Li$_{3}$Tl$_{2}$Br$_{5}$ (space group C2/m) by hybrid DFT (HSE06) => calculated band-gap energy 3.89 eV
Sr2Ag3Zn (space group Fmmm) by DFT (r2SCAN) => unscreened free-carrier plasma energy ħω_p 4.90 eV, lowest bare plasma energy over all polarisations 4.25 eV, energy of the lowest plasmon mode 4.22 eV, extent of the optically clear region above the plasmon energy 0.00 eV, −ε′/ε″ (633 nm) 0.86, absorptance averaged over the solar spectrum in the opaque limit 31 %
C$_{11}$H$_{14}$N$_{4}$O$_{9}$ (space group P2$_{1}$) by r2SCAN+rVV10 => 2p orbital population per C atom (occupied states) 2.6, carbon 2p band centre (filled states only, valence band top at zero) -4.80 eV, 1s orbital population per H atom (occupied states) 0.6, hydrogen 1s band centre (filled states only, valence band top at zero) -5.52 eV, 2p orbital population per O atom (occupied states) 4.5, oxygen 2p band centre (filled states only, valence band top at zero) -3.50 eV
BaBi$_{2}$Sb (space group C2/m) by r2SCAN+rVV10 => real permittivity ε′ at 633 nm -3.6, imaginary part of the dielectric function at 633 nm 20
IrIn3F (space group Cmmm), 193Ir Mössbauer spectrum by r2SCAN+rVV10 => δ(Ir) relative to metallic Ir 0.24 mm/s
La2Zn4SnGe3 (space group P-4m2) by DFT (r2SCAN) => small-sphere absorption in water over the 400–700 nm range 12 μm²/μm³, small-sphere absorption in water over the 700–1350 nm range 4.0 μm²/μm³
C$_{14}$H$_{11}$KO$_{4}$ (space group C2/c) by r2SCAN+rVV10 => elastic stiffness C11 48.0 GPa, elastic stiffness C12 4.6 GPa, elastic stiffness C13 9.7 GPa, elastic stiffness C22 18.8 GPa, elastic stiffness C23 9.2 GPa, elastic stiffness C33 30.6 GPa
C4H6N4O3S2 (space group P-1) by hybrid DFT (HSE06) => calculated band-gap energy 4.40 eV